Simulation summary

TiN(111) with NH adsorbed at full coverage in the would-be N positions of the next layer, tricarbonyl(2,3-dimethylbutadiene)ruthenium adsorbed, in-plane cell area 0.93 nm² by RPBE//r²SCAN+rVV10 (remark: not checked against measurements) => molecular adsorption energy, E(surface + molecule) − E(surface) − E(molecule) 0.35 eV
a-HfO₂ (6.7 OH/nm²), (cyclopentadienyl)indium adsorbed on a full inhibitor layer of (dimethylamino)trimethylsilane (bound by SiMe3(NMe2) + H* → SiC3H9* + C2H7N; 2.5 per nm²), less one molecule per cell,, in-plane cell area 1.19 nm² by rev-vdW-DF2//r²SCAN+rVV10 (remark: not checked against measurements; one patch of a glass that a learned potential made) => molecular adsorption energy, E(surface + molecule) − E(surface) − E(molecule) -0.61 eV
clean Cu(111), bis(ethylcyclopentadienyl)ruthenium adsorbed on a full inhibitor layer of octylphosphonic acid (bound by OctPO3H2 → PC8H18O3* + ½ H2; 5.4 per nm²), in-plane cell area 1.48 nm² by rev-vdW-DF2//r²SCAN+rVV10 (remark: not checked against measurements) => molecular adsorption energy, E(surface + molecule) − E(surface) − E(molecule) -0.42 eV
alpha-cristobalite SiO₂(101) with 4.9 surface Si-H sites/nm², RuO4 adsorbed, in-plane cell area 1.63 nm² by r²SCAN+rVV10 (remark: not checked against measurements; a lower, reacted state exists) => molecular adsorption energy, E(surface + molecule) − E(surface) − E(molecule) -0.33 eV
clean W(110), WF6 adsorbed on a full inhibitor layer of bis(dimethylamino)dimethylsilane (bound by SiMe2(NMe2)2 → SiC4H12N* + C2H6N*; 1.3 per nm²), less one molecule per cell,, in-plane cell area 1.48 nm² by r²SCAN+rVV10 (remark: not checked against measurements) => molecular adsorption energy, E(surface + molecule) − E(surface) − E(molecule) -2.96 eV